Nb(111) in Im3̄m, t_film = 7.6 Å by DFT-PBEsol → electronic DOS in a window of about ±0.2 eV centered on the Fermi energy 1.084 states/eV per atom
PtNiGe in Pmmn by DFT-PBEsol → electronic DOS in a window of about ±0.2 eV centered on the Fermi energy 0.512 states/eV per atom